Calculated properties

Crystal  Space group  Case  Method  Remark  Top optical phonon [cm-1]
Sn5Fe  I4/mcm, #140  -  DFT-PBEsol  without LO-TO splitting  145
Sn4Au3  C2/m, #12  -  PET-OMAD-S (machine-learned potential)  without LO-TO splitting  146
C22H14N2  P21/c, #14  3 GPa  PET-MAD-S 1.6+D3(BJ) (machine-learned potential)  without LO-TO splitting  3558
Ti3Ca4O10  I4/mmm, #139  -  MACE-MPA-0 (machine-learned potential)  without LO-TO splitting  786